DFT results

[EV93] Co2 Fe2 Ni3 [Imm2, #44]: N(E) within ~0.2 eV of EF = 0.861 states/eV per atom, spin polarization near the Fermi level = -66.44 %, maximum spin magnetic moment on a single atom = 2.699 μ_B
[r2SCAN+D3(BJ)] Bi1 In2 Sb1 Te6 [Cm, #8]: N(E) within ~0.2 eV of EF = 0.098 states/eV per atom
[DFT-PBEsol] Gd1 In1 Ni4 [F-43m, #216], on the lattice of UNi4In: N(E) within ~0.2 eV of EF = 0.658 states/eV per atom, spin polarization near the Fermi level = 2.91 %, maximum spin magnetic moment on a single atom = 6.775 μ_B
[DFT (LDA)] Al2 Co3 Cu3 [Amm2, #38]: N(E) within ~0.2 eV of EF = 0.931 states/eV per atom, spin polarization near the Fermi level = -50.11 %, maximum spin magnetic moment on a single atom = 0.889 μ_B
[HISS] Ag1 Hf1 Ir1 [Cmcm, #63]: N(E) within ~0.2 eV of EF = 0.322 states/eV per atom
[DFT-r2SCAN] Zr2PbP [P63/mmc], -1.5% biaxial strain in the (10-10) plane (remark: doubtful: the average over energy may be far from the value at the Fermi level itself, and can even change the other way): N(E) within ~0.2 eV of EF = 0.695 states/eV per atom
[r2SCAN+SOC] ordered Mo2.5W0.5Ru2 [P4/mmm, #123]: N(E) within ~0.2 eV of EF = 1.222 states/eV per atom
[DFT-PBEsol] Pt8 Ta1 Zr1 [Cmmm, #65] (remark: doubtful: the k-mesh, or the interpolation on it, may be too coarse): N(E) within ~0.2 eV of EF = 1.174 states/eV per atom